Simulation summary

formula	space group	case	theory	surface formation energy [J m-2]
Cu4SiP8	I41/a	(121) surface	r2SCAN	0.8
Ca4CeN4	C2/m	(001) surface	r2SCAN	0.6